DFT results

Q: What does r²SCAN+rVV10 give for the reaction O-H* + Ru(EtCp)2 → O-Ru(EtCp)* + EtCpH (Ru(EtCp)2 = bis(ethylcyclopentadienyl)ruthenium) at a full inhibitor layer of 1,3-diisopropylimidazol-2-ylidene (bound by IiPr + H* → C9H17N2*; 0.7 per nm²) on methylated amorphous SiO$_2$ with 2.8 × 10¹⁴ Si-CH$_3$/cm² and 1.4 × 10¹⁴ OH/cm² (SiOCH model) (A = 1.45 nm² per cell) (remark: one patch of a glass that a learned potential made; the slab may have a lower form)?
A: The d(H–C) of the reacting pair at the TS is 1.29 Å, the d(Ru–O) of the reacting pair at the TS is 2.10 Å, the d(O–H) of the reacting pair at the TS is 1.32 Å, the TS Ru–C distance (reacting, shortest of 5) is 2.26 Å and the TS Ru–C distance (reacting, longest of 5) is 3.10 Å.